DFT results

compound, system, theory, remark, result
reaction Ir(MeCp)(cod)* → Ir(cyclo[C(CH2)CHCHCHCH])(cod)* + H* on Ir(111), "cod: 1,5-cyclooctadiene", rev-vdW-DF2, -, "C–H distance in the transition state, breaking bond 1.43 Å; rigid-slab imaginary frequency at the first-order saddle point, given as a positive number 791 cm^-1; net charge on the adsorbate at the saddle point (Bader partitioning) 0.33 e; ZPE(TS) − ZPE(reactant state) -0.05 eV"
the reaction CH3CH2I* → CH2CH2I* + H* on Ni(111), -, rev-vdW-DF2, further bonds break past the saddle, "C–H distance in the transition state, breaking bond 1.56 Å; rigid-slab imaginary frequency at the first-order saddle point, given as a positive number 933 cm^-1; net charge on the adsorbate at the saddle point (Bader partitioning) -0.06 e; ZPE(TS) − ZPE(reactant state) -0.19 eV"
step in which adsorbed CCHCH₂CC and adsorbed O react to give adsorbed CCHCHCC and adsorbed OH on Ru(0001), -, rev-vdW-DF2, -, "C–H distance in the transition state, breaking bond 1.40 Å; forming H-O bond distance at the TS 1.28 Å; rigid-slab imaginary frequency at the first-order saddle point, given as a positive number 1443 cm^-1; net charge on the adsorbate at the saddle point (Bader partitioning) -1.69 e; ZPE(TS) − ZPE(reactant state) -0.16 eV"
step in which adsorbed CH₂C and adsorbed O react to give adsorbed CHC and adsorbed OH on Rh(211), -, rev-vdW-DF2, -, "C–H distance in the transition state, breaking bond 1.50 Å; forming H-O bond distance at the TS 1.14 Å; rigid-slab imaginary frequency at the first-order saddle point, given as a positive number 968 cm^-1; net charge on the adsorbate at the saddle point (Bader partitioning) -0.92 e; ZPE(TS) − ZPE(reactant state) -0.12 eV"
"H-transfer step from adsorbed CH₃N(C)CHCN(CH)CH₃ to the Co(0001) surface, CH₃N(C)CHCN(CH)CH₃* → CH₃N(C)CHCN(C)CH₃* + H*", -, rev-vdW-DF2, -, "C–H distance in the transition state, breaking bond 1.59 Å; rigid-slab imaginary frequency at the first-order saddle point, given as a positive number 724 cm^-1; net charge on the adsorbate at the saddle point (Bader partitioning) -0.96 e; ZPE(TS) − ZPE(reactant state) -0.13 eV"
"H-transfer step from adsorbed CH₃CCHC(CH₃)O to the Mo(110) surface, CH₃CCHC(CH₃)O* → CH₃CCHC(CH₂)O* + H*", -, rev-vdW-DF2, -, "C–H distance in the transition state, breaking bond 1.47 Å; rigid-slab imaginary frequency at the first-order saddle point, given as a positive number 933 cm^-1; net charge on the adsorbate at the saddle point (Bader partitioning) -1.66 e; ZPE(TS) − ZPE(reactant state) -0.12 eV"
the reaction CH2CHCHCH2* → CH2CHCHCH* + H* on Si-terminated C54-TiSi2(111), -, rev-vdW-DF2, -, "C–H distance in the transition state, breaking bond 1.60 Å; rigid-slab imaginary frequency at the first-order saddle point, given as a positive number 841 cm^-1; net charge on the adsorbate at the saddle point (Bader partitioning) -1.66 e; ZPE(TS) − ZPE(reactant state) -0.13 eV"
surface decomposition of CH₂CHCHCHCCH* to CHCHCHCHCCH* + H* on the Al termination of θ-CuAl₂(001), -, rev-vdW-DF2, -, "C–H distance in the transition state, breaking bond 1.57 Å; rigid-slab imaginary frequency at the first-order saddle point, given as a positive number 1345 cm^-1; net charge on the adsorbate at the saddle point (Bader partitioning) -3.72 e; ZPE(TS) − ZPE(reactant state) -0.19 eV"